DFT results

near-interfacial C-site Si in the SiO₂/4H-SiC(112̄0) system, 0.3 Å into the 4H-SiC from interface 2, at a site bonded to 1 O + 3 Si by HISS (remark: one site in one model; one charge is only metastable; includes a wider rearrangement of the stack; its depth differs with its charge; the same calculation in HSE06 missed its lab check) -> position of the 0/-1 charge transition level relative to the valence-band maximum of 4H-SiC 4.49 eV